crystal, symmetry, system, functional, remark, result
cubic intermetallic LuNi4Cd, F-43m, "(110) slab, terminated by half a plane of Ni, with LuNi2Cd beneath", DFT (r2SCAN), -, electron work function 4.1 eV
orthorhombic palladium selenide Pd3Se, Cmcm, "(112) slab, Pd-terminated, with Se beneath", DFT (r2SCAN), -, directionally averaged tensile surface stress 1.8 N/m
1T-HfS2, -, "substitutional P impurity at the S site (PS), growth conditions most conducive to defect formation", r2SCAN+rVV10 with HSE06 band edges, -, formation energy with the Fermi level at midgap 1.65 eV
KCu2NbSe4, Ama2, interstitial Se, hybrid DFT (HSE06), -, (0/-1) level relative to the valence band maximum 2.00 eV; (0/-1) level's depth below the conduction band minimum 0.21 eV
rhombohedral lanthanum tin oxide La3SnO6, R-3, "(10-11) slab, terminated by half a plane of Sn, with O beneath", DFT (r2SCAN), -, "shift of the outer Sn atoms toward the vacuum, relative to the slab midplane -0.20 Å"
CuAu-I ordered InGaAs2, P-4m2, "C on As's site next to C on As's site, an ordered alloy", DFT (r2SCAN), -, (+2/-2) level relative to the valence band maximum 0.23 eV
Ba3Gd2O7, I4/mmm, "(001) surface, ending in O over Ba", DFT (r2SCAN), -, "Gd magnetic moment (topmost sites, within atomic spheres) 6.61 Bohr magnetons; O magnetic moment (topmost sites, within atomic spheres) 0.34 Bohr magnetons"
C2H3CuN4, P21/c, -, r2SCAN+rVV10, -, E_exfol 23.1 meV/Å^2; energy of exfoliation 61 meV/atom; ionisation energy of the monolayer 3.64 eV; 1L electron affinity 0.76 eV; layer thickness d (between outermost atomic centres) 4.03 Å
rhombohedral zinc tin fluoride ZnSnF6, R-3, "(01-12) slab, terminated by half a plane of F, with 2 F and ZnSn beneath", DFT (r2SCAN), -, specific surface energy 0.4 J/m2
monoclinic C18H32CdN6O8, C2, "O vacancy (VO), Wyckoff position 4c at (0.04, 0.62, 0.17)", r2SCAN+rVV10 with HSE06 band edges, -, "zero-phonon line for electron capture in charge state +1 4.34 eV; E_rel (e⁻ capture at q = +1) 2.16 eV; luminescence band maximum for radiative capture of an electron by the defect with charge +1 2.18 eV; PL FWHM (300 K, electron capture, initial charge +1) 1.02 eV"
monoclinic barium tin telluride Ba5SnTe6, C2/m, "Te vacancy (VTe), Wyck. 4i, x/a = 0.26, y/b = 0, z/c = 0.74", r2SCAN+rVV10 with HSE06 band edges, further charges may be stable, "zero-phonon energy for hole capture at a centre of charge +1 1.50 eV; relaxation energy E_rel (hole capture, initial charge +1) 0.47 eV; average phonon energy for hole capture in charge state +1 11 meV; lower limit on the Huang–Rhys factor for hole capture by a center of charge +1 41.5; classical nonradiative hole-trapping barrier (defect charge +1 before capture) 0.55 eV; PL peak position for radiative hole capture by the +1 charge state 1.02 eV"
orthorhombic intermetallic Tb3Tl5, Cmcm, "(111) slab, Tb-terminated, with Tb and 2 Tl beneath", DFT (r2SCAN), -, directionally averaged tensile surface stress 1.2 N/m
rhombohedral strontium magnesium platinum oxide Sr3MgPtO6, R-3c, "(01-12) slab, O-terminated, with SrMg beneath, from the bulk band edges", hybrid DFT (HSE06), -, conduction band minimum below the vacuum level 0.7 eV
triclinic bismuth magnesium niobium oxide Bi6MgNb3O18, P1, "(001) slab, terminated by 2 O, with 2 Bi beneath, from the bulk band edges", DFT (r2SCAN), -, ionization energy 5.4 eV
HgCd2Te3, Cc, "(33-1) surface, ending in HgCd2Te3 over HgCd2Te3, from the bulk band edges", r2SCAN+rVV10, -, conduction band minimum below the vacuum level 4.8 eV
4H-SiC, -, complex formed by a substitutional B impurity at the C site and a substitutional As impurity at the Si site (BC–AsSi), DFT (r2SCAN), -, binding energy Eb for (As(Si)–B(C))• formed from As(Si)• + B(C)× (positive = bound) 0.82 eV; binding energy Eb for (As(Si)–B(C))× formed from As(Si)• + B(C)′ (positive = bound) 1.28 eV